{"formula": "Si at the Σ13 symmetric tilt grain boundary of bcc Mo with boundary plane (510) and tilt axis [001]", "case": "one solute atom per 0.76 nm²", "xc": "r²SCAN", "remark": "not checked against measurements", "E_seg^FS (substitutional site in bulk Mo → most stable site on either fracture surface, negative = bound) [eV]": -1.80}